{"formula": "TaAsBr", "sg": "R3m", "case": "sheet, 4 layers", "xc": "PBE+D3(BJ)", "mean nearest-neighbour distance [Å]": 2.603, "height difference Δz between the highest and lowest atoms [Å]": 22.38, "average interlayer spacing [Å]": 6.310}